Calculated properties

[r²SCAN shifted to the HSE06 gap] rhombohedral yttrium aluminum hydride (YAlH6) (No. 166): long-wavelength refractive index = 2.35, electronic dielectric constant = 5.53, refractive index n (λ = 589 nm) = 2.48, static electronic birefringence = 0.004, Δn at 589 nm = 0.006, Abbe number (ν_d) = 14
[r²SCAN shifted to the HSE06 gap] BiCuF5 (C2/c): long-wavelength refractive index = 1.61, electronic dielectric constant = 2.59, refractive index n (λ = 589 nm) = 1.63, static electronic birefringence = 0.112, Δn at 589 nm = 0.129, Abbe number (ν_d) = 39
[r²SCAN+U+rVV10 shifted to the HSE06 gap] tetragonal cesium potassium manganese bromide (CsK2MnBr5) (No. 140): long-wavelength refractive index = 1.73, electronic dielectric constant = 2.98, refractive index n (λ = 589 nm) = 1.76, static electronic birefringence = 0.019, Δn at 589 nm = 0.021, Abbe number (ν_d) = 34
[r²SCAN+U shifted to the HSE06 gap] cubic potassium lithium iron chloride (K2LiFeCl6) (No. 225): long-wavelength refractive index = 1.81, electronic dielectric constant = 3.29, refractive index n (λ = 589 nm) = 1.90, Abbe number (ν_d) = 10, E_onset (direct absorption, α = 1/μm) = 3.12 eV, computed absorption threshold measured from the band-gap energy = 0.24 eV
[r²SCAN+rVV10 shifted to the HSE06 gap] β-Al2Te3 (No. 14): long-wavelength refractive index = 2.60, electronic dielectric constant = 6.78, refractive index n (λ = 589 nm) = 2.84, static electronic birefringence = 0.077, Δn at 589 nm = 0.161, E_onset (direct absorption, α = 1/μm) = 2.78 eV
[r²SCAN shifted to the HSE06 gap] monoclinic B1 O12 S3 Y1 (No. 15): long-wavelength refractive index = 1.61, electronic dielectric constant = 2.59, refractive index n (λ = 589 nm) = 1.62, static electronic birefringence = 0.025, Δn at 589 nm = 0.027, Abbe number (ν_d) = 80
[r²SCAN+rVV10 shifted to the HSE06 gap] monoclinic rubidium thallium bromide (RbTl3Br6) (No. 14): long-wavelength refractive index = 2.09, electronic dielectric constant = 4.38, refractive index n (λ = 589 nm) = 2.29, static electronic birefringence = 0.095, Δn at 589 nm = 0.238, E_onset (direct absorption, α = 1/μm) = 2.38 eV
[r²SCAN+rVV10 shifted to the HSE06 gap] orthorhombic C4H12AlF5N10 (No. 43): long-wavelength refractive index = 1.61, electronic dielectric constant = 2.59, refractive index n (λ = 589 nm) = 1.63, static electronic birefringence = 0.178, Δn at 589 nm = 0.191, Abbe number (ν_d) = 43